- monoclinic Ti3GeO8 (No. 3), same cell size and shape as Sn3GeO8: DFT-PBEsol mh* (harmonic average over directions) 1.943 m0